r²SCAN predicts that a pair made of sulfur substituting for oxygen and arsenic substituting for silicon (S_{O}–As_{Si}) in quartz (SiO2) (P3_221) (charge-state-specific ground-state geometry) (remark: not checked against measurements) has a relaxation volume at charge -1, Fermi level at the top of the valence band of 34.2 Å3, a relaxation volume (charge state -1, electron reservoir at the CBM) of 19.3 Å3, a change in formation energy per unit tensile biaxial strain in the (001) plane for charge state -1 with the Fermi level at the valence band maximum of -163 meV/%, a lowest slope of formation energy vs. tensile strain among defect orientations, uniaxial stress along [100], charge -1, Fermi level at the valence band maximum of -109 meV/% and a maximum strain derivative of the defect formation energy over orientations, uniaxial tension along [100], charge state -1, Fermi level at the VBM of -28 meV/%.
HSE gives a pair made of yttrium substituting for hafnium and niobium substituting for hafnium (Y_{Hf}–Nb_{Hf}) in monoclinic HfO2 (charge -1, spin 1/2, about C1 symmetry, nucleus: Hf with 7 O at 2.06 to 2.25 Å, 3.44 Å from the atom with the most spin) (remark: hardly checked against measurements for such a metal; the isotropic part lacks core polarization) a ¹⁷⁷Hf HFC principal value Aii (lowest in magnitude) of 7.41 MHz, a ¹⁷⁷Hf A-tensor eigenvalue of intermediate magnitude of 7.82 MHz and a ¹⁷⁷Hf A-tensor eigenvalue of largest magnitude of 8.06 MHz.